At the r²SCAN level, Ag2 Mg4 Y1 (space group P42/mnm) shows an interband part of Im ε(ω) at a photon energy of 0.5 eV of 101, an interband part of Im ε(ω) at a photon energy of 0.75 eV of 65, an interband part of Im ε(ω) at a photon energy of 1 eV of 37, an interband part of Im ε(ω) at a photon energy of 1.25 eV of 25, an interband part of Im ε(ω) at a photon energy of 1.5 eV of 20 and an interband part of Im ε(ω) at a photon energy of 2 eV of 15.
At the r²SCAN level, P1 Ru1 Sc1 (space group Pnma) shows a lightness (L*) of 74, an a* (CIELAB colour) of 3, a CIE b* of 0.00 and a chroma C* of 3.